{"compound": "Lu₄Hf₃O₁₂", "space_group": "P1̄, No. 2", "method": "r2SCAN meta-GGA", "elastic modulus c24 [GPa]": 4.2, "elastic modulus c25 [GPa]": -9.6, "elastic modulus c26 [GPa]": 7.6, "elastic modulus c34 [GPa]": 21.8, "elastic modulus c35 [GPa]": -4.6, "elastic modulus c36 [GPa]": -9.5}